Computed values

formula, symmetry, case, theory, remark, result
amorphous TiSi2O6, -, "reaction Si-O + H2O → Si-OH + H-O of one molecule with one Si-O bond, at one 1.66 Å bond picked for a low transition state, with the attacked Si bonded to 4 O, and the leaving O to 1 Si and 1 Ti at an angle of 142° to the bond", PBE0-D3(BJ) on r²SCAN+rVV10 geometries, not checked against measurements; a learned potential made the glass; other bonds change too; the search is unsure in glasses with a metal; counted from a lower form of the glass, ΔE(free molecule + empty glass → pre-reaction complex) -0.39 eV
alpha-Al2O3, R-3c, "As on O's site, neutral, 1 unpaired electron, 1e20 defects/cm³", r²SCAN + T-matrix and Boltzmann transport, this method missed its lab check; leaves out scattering by the defect's spin or reorientation, average inverse relaxation time for phonon-defect scattering at 2 THz 2.9 ns⁻¹; average inverse relaxation time for phonon-defect scattering at 3 THz 47 ns⁻¹; average inverse relaxation time for phonon-defect scattering at 4 THz 150 ns⁻¹; average inverse relaxation time for phonon-defect scattering at 6 THz 260 ns⁻¹; average inverse relaxation time for phonon-defect scattering at 8 THz 200 ns⁻¹; average inverse relaxation time for phonon-defect scattering at 12 THz 210 ns⁻¹